Zr<sub>2</sub>TiGa<sub>2</sub> in Immm by r2SCAN meta-GGA => plasma frequency 2.14 eV, rms Fermi velocity 2.33 ×10⁵ m/s, resistivity times mean free path 29.1 ×10⁻¹⁶ Ω m², lowest plasma frequency 1.33 eV, highest plasma frequency 2.63 eV, resistivity times mean free path along best axis 21.0 ×10⁻¹⁶ Ω m²
V<sub>2</sub>WRu<sub>9</sub> in R3m by r2SCAN meta-GGA => plasma frequency 4.17 eV, rms Fermi velocity 2.91 ×10⁵ m/s, resistivity times mean free path 9.48 ×10⁻¹⁶ Ω m², lowest plasma frequency 4.08 eV, highest plasma frequency 4.21 eV, resistivity times mean free path along best axis 9.33 ×10⁻¹⁶ Ω m²
Mg<sub>3</sub>Zn in Cmcm by r2SCAN meta-GGA => plasma frequency 5.99 eV, rms Fermi velocity 8.91 ×10⁵ m/s, resistivity times mean free path 13.2 ×10⁻¹⁶ Ω m², lowest plasma frequency 5.88 eV, highest plasma frequency 6.16 eV, resistivity times mean free path along best axis 12.6 ×10⁻¹⁶ Ω m²
Ca<sub>3</sub>NbPd<sub>12</sub> in P4/mmm by r2SCAN meta-GGA => plasma frequency 3.06 eV, rms Fermi velocity 3.50 ×10⁵ m/s, resistivity times mean free path 21.7 ×10⁻¹⁶ Ω m², lowest plasma frequency 3.05 eV, highest plasma frequency 3.10 eV, resistivity times mean free path along best axis 20.8 ×10⁻¹⁶ Ω m²